Within r2SCAN, a (112)-oriented Mo₃Mn₃B₈ surface (Pmm2) is found to have a surface energy of 2.03 J/m².

Within r2SCAN, Pb₃O₄ (trilead tetraoxide) (Pbam) is found to have a shear modulus of 24 GPa and a Young's modulus of 61 GPa.

Within r2SCAN, BiAlS₂ (P2/c) is found to have a density of 5.65 g/cm³, an energy above competing phases of 30 meV/atom, a cohesive energy of 3.82 eV/atom and a states at Fermi level of 0.11 per eV per atom.

Within r²SCAN+DMFT at 600 K with a fixed double counting, paramagnetic, YMn2Co4Ge6 (Cmmm) (double counting: fixed, bands: r2scan, kelvin: 600) is found to have a paramagnet's gap by DMFT of 0.0 eV, a paramagnet's largest lasting local moment along one axis by DMFT of 2.35 μB and a largest instantaneous local moment along one axis by DMFT of 2.85 μB.

Within AFQMC on cohesion (with the RPA's size correction), Sr₂Ca(PO₄)₂ (R-3m) is found to have a cohesive energy by AFQMC of 5.79 eV per atom and a share of the cohesive energy that comes from correlation of 33.7 %.

The (10-14) surface of Ag2Al5 (R-3m) was studied in r2SCAN, where its work function equals 4.21 eV.

Fe6CoSi (R-3m) was studied in r²SCAN with spin-orbit coupling, self-consistent, where its self-consistent anisotropy constant K in r2SCAN equals 0.99 MJ/m³ and its self-consistent anisotropy energy per magnetic atom in r2SCAN equals 0.081 meV.

Within r²SCAN+rVV10, RbCaCl₃ (rubidium calcium trichloride) (R-3c) is found to have a density of 2.60 g/cm³, an energy above competing phases of 8 meV/atom and a cohesive energy of 4.03 eV/atom.

Within r2SCAN, InSiS₃ (P1) is found to have a formation energy of -0.71 eV per atom.

Hg₃Ga₂Se₆ (R3) was studied in HSE06, where its bulk modulus in HSE06 equals 34.7 GPa, its shear modulus in HSE06 equals 16 GPa and its Young's modulus in HSE06 equals 42 GPa.

Co2ZrAl (Fm-3m) was studied in r2SCAN, where its density equals 6.98 g/cm³, its energy above competing phases equals -86 meV/atom, its cohesive energy equals 5.20 eV/atom and its states at Fermi level equals 0.24 per eV per atom.

CaIn₂As₂ (P6₃/mmc) was studied in r²SCAN+rVV10, where its bulk modulus equals 55 GPa.

a (010)-oriented Sc₂FeRu₂Rh₃B₂ surface (Pbam) was studied in r2SCAN, where its surface energy equals 2.43 J/m².

Within r2SCAN, a (11-1)-oriented ThNb₂C₂ surface (C2/c) is found to have a surface energy of 1.63 J/m².

Y₃CuSiS₇ (P6₃) was studied in r2SCAN, where its formation energy equals -1.77 eV per atom.

Within G₀W₀@HSE06, Ga₂Al₄O₉ (C2/m) (start: HSE06) is found to have a least direct gap by G0W0 from HSE06 of 7.30 eV and an excess of the least direct gap over the band gap by G0W0 from HSE06 of 0.06 eV.

a (11-23)-oriented Ti₆CN surface (P-31c) was studied in r2SCAN, where its surface energy equals 2.34 J/m².

Sr(OH)₂·H₂O (Pmc2₁) was studied in the RPA on the volume (on r²SCAN's orbitals), where its volume by the RPA equals 9.37 Å³ per atom.

YFe₄Si₂ (Pnnm) was studied in r²SCAN+DMFT at 600 K with a fixed double counting, where its magnetic ions' share of the states at the poorer edge of the gap by DMFT, taken as 0 if there is no gap or a wide band sets it equals 0.00 % and its mean lasting moment of the Fe atoms by DMFT equals 1.03 μB.

Within r2SCAN, cubic zinc fluorozirconate is found to have a formation energy of -3.48 eV per atom.

a (10-10)-oriented Zr₅CdPb₃ surface (P6₃/mcm) was studied in r2SCAN, where its work function equals 4.14 eV.

GePN₃ (Cc) was studied in HSE06, where its theoretical least direct gap equals 5.31 eV and its theoretical band gap with spin-orbit coupling equals 5.30 eV.

cubic perovskite KPaO₃ was studied in r2SCAN, where its formation energy equals -3.37 eV per atom.

Within AMSET (on r²SCAN's bands), CsLaCdTe₃ (Cmcm) is found to have a mobility of electrons in the cell of 17.4 cm²/(V s) and a mobility of holes in the cell of 9.2 cm²/(V s).